Simulation summary

rev-vdW-DF2 gives the reaction BH2OH* → BHOH* + H* on Mo(110) a B-H distance in the transition state (breaking bond) of 1.45 Å, a magnitude of the transition state's imaginary frequency (rigid slab) of 51 cm-1, a net Bader charge on the adsorbate in the transition state of -0.66 e and a zero-point correction to the forward barrier of -0.08 eV.